First-principles data

crystal	space group	case	functional	lowest optical phonon at the zone centre (negative if imaginary) [cm⁻¹]
tetragonal BaMgTl3	I-4m2, tetragonal	-	HSE06 hybrid DFT	14.87
MnFeAgAl3	I4/mmm	-	DFT (PBEsol)	67.33
HfZrS3Te	Cm	+0.75% biaxial strain in the (100) plane	r2SCAN+D3(BJ)	63.51
triclinic AgAlP2Se5S	P1, triclinic	-	SevenNet-0+D3(BJ) (machine-learned potential)	39.34
orthorhombic Bi4Se3O4	Amm2, orthorhombic	-3.6% equibiaxial strain in (010), other strain components zero	r2SCAN meta-GGA	35.86
Nb6Pt3CuNi2	C2/m	at 10 GPa	DFT (PBEsol)	92.91
orthorhombic Mn5Pb	Cmmm, orthorhombic	-	PET-OMat-S (machine-learned potential)	94.00
Zr3Sc3Ru2Pd4	I4/mmm	-	HSE06 hybrid DFT	57.56
triclinic SeOF2 (seleninyl difluoride)	P1, triclinic	under an applied pressure of 2 GPa	rVV10	128.2
monoclinic InBrI2	Cm, monoclinic	-	r2SCAN+D3(BJ)	28.29
rhombohedral BaBi2S4	R-3m, rhombohedral	-	r2SCAN+rVV10	26.84
tetragonal MgCdHg2Se4	I-42m, tetragonal	uniaxial strain ε = +1.6% along [100]	PET-OMAD-S+D3(BJ) (machine-learned potential)	14.44
cubic AgSn2	Fm-3m, cubic	-	HSE06 hybrid DFT	86.54
tetragonal ZnTl2SiP4	I-42m, tetragonal	-	rev-vdW-DF2	51.86
Al4P3As	I-42m	-	GFN1-xTB (tight binding)	100.8
orthorhombic Ag2HgSnS2Se2	Fmm2, orthorhombic	-	r2SCAN meta-GGA	16.09